DFT results

| Compound | Symmetry | Case | Functional | Remark | Formation enthalpy [eV] |
|---|---|---|---|---|---|
| MgCu2SbS4 | I-42m | neutral Sb-on-Mg antisite, 32-atom cell, from the pure elements | r2SCAN+D3(BJ)+SOC | doubtful: it includes the strain energy of another functional's geometry | 3.77 |
| TiSiGe | Fdd2 | neutral Ge vacancy, 36-atom cell, from the pure elements | r²SCAN | - | 2.05 |
| tetragonal ordered CdS0.75Se0.25 | P-4m2, tetragonal | neutral selenium vacancy (VSe), 32-atom simulation cell, with respect to the elemental phases | r2SCAN+D4 | - | 3.07 |
| tetragonal Sr3AsClBr2 | P4/mmm, tetragonal | neutral native chlorine interstitial (Cl_{i}), 28-atom simulation cell, with respect to the elemental phases | PET-OMat-S+D3(BJ) (machine-learned potential) | - | -2.34 |
| triclinic Ga4Al3AsSb6 | P1, triclinic | neutral gallium vacancy (VGa) (site 3 of 4), 42-atom simulation cell, with respect to the elemental phases | r²SCAN | - | 2.58 |
| trigonal CdHg5Te6 | P3m1, trigonal | neutral mercury vacancy (VHg) (site 4 of 5), 36-atom simulation cell, with respect to the elemental phases | PBEsol+D3 | doubtful: it includes the strain energy of another functional's geometry | 2.02 |
| hexagonal BaMg6Zn4 | P-6m2, hexagonal | neutral zinc vacancy (VZn) (8-fold site), 33-atom simulation cell, with respect to the elemental phases | HSE | doubtful: it includes the strain energy of another functional's geometry | 1.07 |
| orthorhombic HfRhAs | Pnma, orthorhombic | neutral arsenic vacancy (VAs), 24-atom simulation cell, with respect to the elemental phases | mBEEF | doubtful: it includes the strain energy of another functional's geometry | 3.48 |
| tetragonal Ca2InBi5 | I4/mmm, tetragonal | neutral calcium antisite on the indium site (CaIn), 32-atom simulation cell, with respect to the elemental phases | SevenNet-0 (machine-learned potential) | - | -1.34 |
| trigonal ordered PtSSe0.75Te0.25 | P3m1, trigonal | neutral hydrogen interstitial (H_{i}), 36-atom simulation cell, with respect to the elemental phases | r²SCAN | doubtful: it includes the strain energy of another functional's geometry | 0.53 |
| tetragonal Zr2PtNi3Si4 | P-4m2, tetragonal | neutral zirconium antisite on the nickel site (ZrNi) (5-fold site), 40-atom simulation cell, with respect to the elemental phases | SevenNet-l3i5 (machine-learned potential) | - | 2.66 |
| hexagonal MoVS2Se2 | P-6m2, hexagonal | neutral vanadium vacancy (Vac_{V}), 24-atom simulation cell, with respect to the elemental phases | rev-vdW-DF2 | doubtful: the cell, or its vacuum, may be too small for this result | 4.69 |
| HfZrCN | P3m1 | neutral Hf vacancy (next to 3 C and 3 N), 32-atom cell, from the pure elements | HSE | doubtful: it includes the strain energy of another functional's geometry | 7.29 |
| monoclinic MgCd2Zn4O7 | Cm, monoclinic | neutral native oxygen interstitial (O_{i}), 42-atom simulation cell, with respect to the elemental phases | HSE | doubtful: it includes the strain energy of another functional's geometry | 1.44 |
| rhombohedral Ca4Pt3Ag | R-3m, rhombohedral | neutral calcium antisite on the platinum site (CaPt) (8-fold site), 32-atom simulation cell, with respect to the elemental phases | PET-MAD-S 1.6 (machine-learned potential) | - | 2.39 |
| monoclinic ordered Sc0.5In0.5N | C2/c, monoclinic | neutral nitrogen vacancy (VN) (next to 4 In and 2 Sc), 32-atom simulation cell, with respect to the elemental phases | GGA-PBEsol | - | 2.18 |
| monoclinic Sc4BiAsSe2 | P2/m, monoclinic | neutral selenium vacancy (VSe) (site 2 of 2), 32-atom simulation cell, with respect to the elemental phases | LDA | doubtful: it includes the strain energy of another functional's geometry | 4.52 |
| tetragonal MgWRh6 | P4/mmm, tetragonal | neutral carbon interstitial (C_{i}), 32-atom simulation cell, with respect to the elemental phases | GGA-PBEsol | - | -0.43 |
| tetragonal Co4PtAl5 | P4/mmm, tetragonal | neutral cobalt antisite on the aluminum site (CoAl) (site 3 of 3), 40-atom simulation cell, with respect to the elemental phases | GGA-PBEsol | - | 1.97 |
| orthorhombic Al4NP2As | Pmm2, orthorhombic | neutral phosphorus vacancy (VP) (site 1 of 2), 32-atom simulation cell, with respect to the elemental phases | GGA-PBEsol | - | 3.44 |
| tetragonal Ba2Au3Sn4Ge | P-4m2, tetragonal | neutral germanium antisite on the tin site (GeSn) (site 1 of 3), 30-atom simulation cell, with respect to the elemental phases | PET-OMat-S (machine-learned potential) | - | 0.34 |
| cubic ZrNi4Cu | F-43m, cubic | neutral copper vacancy (VCu), 24-atom simulation cell, with respect to the elemental phases | GGA-PBEsol | - | 1.86 |
| Ni4AuAl3 | P4/mmm | neutral Ni vacancy, 32-atom cell, from the pure elements | r²SCAN | - | 0.91 |
| hexagonal ScHfPd6 | P63/mmc, hexagonal | neutral scandium antisite on the palladium site (ScPd) (site 2 of 2), 32-atom simulation cell, with respect to the elemental phases | GGA-PBEsol | - | 0.54 |